compound	case	functional	remark	initial-state O 1s core-level binding energy shift relative to the O average in the defect-free film [eV]	initial-state contribution to the O 1s binding energy shift, referenced to the same atom with no defect present [eV]
glassy InGaZnO$_{4}$	O atom (bonded to 2 In, 1 Ga and 1 Zn; to 3 In, 1 Ga and 1 Zn without the defect; 2.87 Å from the defect) at an O vacancy (charge 0; the missing O was bonded to 3 In and 1 Ga; nearest metals In at 1.8 Å, In at 2.0 Å, In at 2.2 Å, Ga at 2.4 Å and Ga at 3.3 Å)	r2SCAN meta-GGA	not checked against measurements; a learned potential made the glass; with the core hole its sign may differ	0.21	0.12
amorphous In-Ga-Zn oxide (In:Ga:Zn = 4:2:3)	O atom (bonded to 1 In and 2 Ga; 1.99 Å from the defect) at interstitial H (charge -1; as a hydroxyl; nearest metals Zn at 2.4 Å, Zn at 2.4 Å, Ga at 2.5 Å, Zn at 2.6 Å and Ga at 2.8 Å)	r2SCAN meta-GGA	not checked against measurements; a learned potential made the glass; it may ionize in a larger cell; metals trap two of the electrons, and in HSE06 such forms are almost never as stable as charge +1; without the cell's charged background, about 0.2 eV higher per unit of positive charge; with the core hole its sign may differ	0.12	0.30
a-In–Ga–Zn–O with cation ratio In:Ga:Zn = 10:1:1	O atom (bonded to 4 In; 3.33 Å from the defect) at an O vacancy (charge +2; the missing O was bonded to 3 In; nearest metals In at 2.1 Å, In at 2.3 Å, In at 2.5 Å, In at 2.9 Å and In at 3.4 Å)	r2SCAN meta-GGA	not checked against measurements; a learned potential made the glass; without the cell's charged background, about 0.2 eV higher per unit of positive charge; with the core hole its sign may differ	0.55	0.11
a-GaZnO (Ga:Zn = 1:2)	O atom (bonded to 1 Ga and 3 Zn; 3.15 Å from the defect) at an O vacancy holding one H (charge +1; as H on metal; the missing O was bonded to 2 Ga and 2 Zn; nearest metals Ga at 1.7 Å, Zn at 2.5 Å, Zn at 2.7 Å, Zn at 3.4 Å and Ga at 3.6 Å)	r2SCAN meta-GGA	not checked against measurements; a learned potential made the glass; includes a lasting rearrangement of the glass; without the cell's charged background, about 0.2 eV higher per unit of positive charge; with the core hole its sign may differ	0.04	-0.14